Computed values

crystal  space group  case  functional  remark  result
SrAu2AgGe(1 0 0)  Imm2  8.8 Å thin film  AM05  -  theoretical band-gap energy 0.00 eV
MoRh4Pt4  I4/mmm  (100) surface, 16.3 Å film  MACE-MPA-0 (machine-learned potential)  -  γ_surf 2.24 J/m2
MgPdGa(0 1 0)  Pnma  8.3 Å thin film  r²SCAN+SOC  doubtful: it includes the strain energy of another functional's geometry  γ_surf 1.20 J/m2
RbAlO2 (rubidium aluminate)  I-42d  -  rMS-RPBEl  doubtful: it includes the strain energy of another functional's geometry  formation energy -2.41 eV atom⁻¹
μ-phase Ta6Ni7(10-11)  -  8.2 Å thin film  HSE06 hybrid DFT  doubtful: it includes the strain energy of another functional's geometry  γ_surf 2.90 J/m2
InAl2PSb2(11-20)  P3m1  6.4 Å thin film  HISS  -  theoretical band-gap energy 0.95 eV
HgZn5Te6  P-4m2  antimony incorporated on the tellurium sublattice (site 2 of 3), 1 out of 12  DFT (PBEsol)  -  theoretical largest energy gap near the Fermi level 0.609 eV; theoretical occupied-unoccupied gap 0.000 eV
CaAg2SiSe4  I222  -  r²SCAN+D3(BJ)  -  formation energy -0.80 eV atom⁻¹
Mn2FeGa  Fm-3m  -  DFT (PBEsol)  -  lattice parameter a 5.771 Å; mass density 8.138 g cm⁻³; ⟨dNN⟩ 2.499 Å; minimum interatomic distance 2.499 Å
Cs2CuMnI6  I4/mmm  -  SevenNet-0 (machine-learned potential)  -  V/N 42.7 Å³/atom
Ti2PtAgAl2(11-20)  P-6m2  4.4 Å thin film  MVS  -  DOS within ~0.2 eV of EF 1.124 states/eV per atom
SrCa3Zr4O12  P-42m  -  r2SCAN meta-GGA  -  formation energy -3.59 eV atom⁻¹
ZrNbRuC  P-6m2  tungsten incorporated on the niobium sublattice, 1 out of 8  optB88-vdW  -  DOS within ~0.4 eV of EF 0.638 states/eV per atom
Zr3WN6  Cmc21  molybdenum incorporated on the tungsten sublattice, 1 out of 4  HSE06 hybrid DFT  doubtful: it includes the strain energy of another functional's geometry  energy of substitution 0.30 eV
ordered Sn0.25Si0.75  C2/m  -  r2SCAN meta-GGA  -  DOS within ~0.4 eV of EF 0.147 states/eV per atom
SrCu2O2  I41/amd  indium incorporated on the strontium sublattice, 1 out of 6  r2SCAN meta-GGA  -  lattice parameter a 5.519 Å; cell parameter along the c axis 9.647 Å; mean dopant–neighbour distance over the 6 closest atoms 2.826 Å; per-atom volume change ΔV/V0 0.661 %
ZnMoO4  -  Cd substituting for Zn in a sheet, 1 in 6  N12  doubtful  electron affinity χ 4.58 eV
Al7P5As2  Cm  neutral missing aluminum atom (site 1 of 7), simulation box of 42 atoms  DD-PBE0  -  total spin magnetic moment of the cell 3 μB; max. atomic spin moment ms 0.262 μB
LaAu9Zn3  P-1  neutral missing zinc atom (6-fold site), simulation box of 26 atoms  DFT (PBEsol)  -  DOS within ~0.4 eV of EF 0.343 states/eV per atom
TiCu4ZnAl2  P4/mmm  gold incorporated on the zinc sublattice, 1 out of 4  r2SCAN meta-GGA  -  lattice parameter a 4.018 Å; cell parameter along the c axis 6.585 Å; mean dopant–neighbour distance over the 12 closest atoms 2.702 Å; per-atom volume change ΔV/V0 1.099 %
AgVF6  R-3  neutral missing silver atom, simulation box of 32 atoms  DFT (PBEsol)  -  theoretical largest energy gap near the Fermi level 1.188 eV; theoretical occupied-unoccupied gap 0.000 eV
Pd4Ni2Ge2Si  Amm2  gold incorporated on the palladium sublattice (site 1 of 3), 1 out of 16  r2SCAN meta-GGA  -  lattice parameter a 3.524 Å; b 10.95 Å; cell parameter along the c axis 6.399 Å; mean dopant–neighbour distance over the 11 closest atoms 2.740 Å; per-atom volume change ΔV/V0 0.627 %
Zr4NiGe  I422  neutral Ge vacancy, 24-atom cell  r2SCAN meta-GGA  -  DOS within ~0.4 eV of EF 1.115 states/eV per atom
CoIrIn4  I422  -  DFT (PBEsol)  -  theoretical band-gap energy 0.00 eV